HISS gives an O vacancy with added H near the interface of SiO2 on Si(001) (0.3 Å into the Si from interface 1) (remark: one site in one model; its depth differs with its charge; the same calculation in HSE06 missed its lab check) a trap energy E_T − E_V for the +1/0 transition, referenced to the Si valence band of 0.86 eV and a trap energy E_T − E_V for the 0/-1 transition, referenced to the Si valence band of 1.36 eV.